According to AM05, CdI6K2Sn (R3, #146) has a lowest Γ-point phonon frequency excluding acoustic modes (imaginary reported as negative) of 25.55 1/cm.

At the PBEsol level, Ag2NaS3SeV (Cm, #8) shows a lowest Γ-point phonon frequency excluding acoustic modes (imaginary reported as negative) of 44.14 1/cm.

According to EAM (force field), Al3Ti5 (Cmmm, #65) has a lowest Γ-point phonon frequency excluding acoustic modes (imaginary reported as negative) of 92.04 1/cm.

At the PET-MAD-S 1.6 (machine-learned potential) level, Ti5N4 (R-3m) shows a lowest Γ-point phonon frequency excluding acoustic modes (imaginary reported as negative) of 87.94 1/cm.

At the PBEsol level, GeHf2O8Si (P-4m2, #115) (+0.5% isotropic strain within the (001) plane) shows a lowest Γ-point phonon frequency excluding acoustic modes (imaginary reported as negative) of 14.45 1/cm, a mean electronic dielectric constant ε_∞ of 4.052, an orientationally averaged refractive index in the long-wavelength limit of 2.013 and an optical anisotropy Δn (n_e − n_o) of 0.024.

At the r²SCAN+D3(BJ) level, C5H11NO2 (P21/c, #14) (at p = 4 GPa) shows a lowest Γ-point phonon frequency excluding acoustic modes (imaginary reported as negative) of 57.34 1/cm.

According to PBEsol, MgSc2Se4 (I-4, #82) has a lowest Γ-point phonon frequency excluding acoustic modes (imaginary reported as negative) of 60.06 1/cm, a mean electronic dielectric constant ε_∞ of 5.670, an orientationally averaged refractive index in the long-wavelength limit of 2.381 and an optical anisotropy Δn (n_e − n_o) of 0.046.

According to PET-OMAD-S (machine-learned potential), BaYCuS2Te (Cmcm) has a lowest Γ-point phonon frequency excluding acoustic modes (imaginary reported as negative) of 27.90 1/cm.

At the PBEsol level, Cd4ZnS4Te (Imm2) shows a lowest Γ-point phonon frequency excluding acoustic modes (imaginary reported as negative) of 27.67 1/cm.

At the PBEsol level, Co7Ga (I4/mmm, #139) shows a lowest Γ-point phonon frequency excluding acoustic modes (imaginary reported as negative) of 130.3 1/cm.

At the PET-MAD-S 1.6 (machine-learned potential) level, TiPtIn (P63/mmc) shows a lowest Γ-point phonon frequency excluding acoustic modes (imaginary reported as negative) of 62.54 1/cm.

At the rev-vdW-DF2 level, Pd3Se2 (R32, #155) shows a lowest Γ-point phonon frequency excluding acoustic modes (imaginary reported as negative) of 115.0 1/cm.

According to r2SCAN, Bi3Ca7O2 (I4/mmm, #139) has a lowest Γ-point phonon frequency excluding acoustic modes (imaginary reported as negative) of 46.14 1/cm.

At the PET-MAD-S 1.6 (machine-learned potential) level, CuF6Tc (R-3, #148) shows a lowest Γ-point phonon frequency excluding acoustic modes (imaginary reported as negative) of 108.8 1/cm.

According to r2SCAN, Ca2O8Ru3 (C2/m, #12) (remark: doubtful: the run may have ended in a false, metastable or unconverged electronic or spin state) has a lowest Γ-point phonon frequency excluding acoustic modes (imaginary reported as negative) of -839.9 1/cm.

According to MACE-MPA-0 (machine-learned potential), Al7CoCu6 (P2/m, #10) has a lowest Γ-point phonon frequency excluding acoustic modes (imaginary reported as negative) of 46.70 1/cm.